Computed values

Formula & Method & Remark & 0 K thermochemical limit for the reaction [eV] \\
\hline
gas-phase dissociative ionization e⁻ + Nb(vinyl)Cl4 → NbCl4 + C2H3⁺ + 2 e⁻ & r2SCAN-D4//ωB97X-D3(BJ) & not checked against measurements & 10.75 \\
the gas-phase dissociative electron attachment e⁻ + Ga(OSiH3) → Ga + SiH3O⁻ & r2SCAN-D4//ωB97X-D3(BJ) & not checked against measurements & 1.82 \\